First-principles data

Mg5NbO6 [C2/m] was studied in DFT-r2SCAN (remark: doubtful: a missing or small moment may come from starting with too little spin, or none), where its mean distance from the Nb site to its 6 nearest neighbours equals 2.231 Å.
NbMo2S4 [C2/m] was studied in DFT-r2SCAN, where its mean distance from the Nb site to its 6 nearest neighbours equals 2.509 Å.
Within DFT-r2SCAN, La4NbAs2Te [P2/m] is found to have a mean distance from the Nb site to its 6 nearest neighbours of 3.127 Å.
Within DFT-r2SCAN, Nb2As2P [Cm] is found to have a mean distance from the Nb site to its 6 nearest neighbours of 2.583 Å.
Nb2ReS3Se3 [Cm] was studied in r2SCAN+rVV10, where its mean distance from the Nb site to its 6 nearest neighbours equals 2.509 Å.
Within DFT-PBEsol, Mn2NbS4 [C2/m] is found to have a mean distance from the Nb site to its 6 nearest neighbours of 2.465 Å.
NbPt3S8 [C2/m] was studied in r2SCAN+rVV10, where its mean distance from the Nb site to its 6 nearest neighbours equals 2.481 Å.
Within r2SCAN+rVV10, NbSnSSe3 [Cm] is found to have a mean distance from the Nb site to its 6 nearest neighbours of 2.595 Å.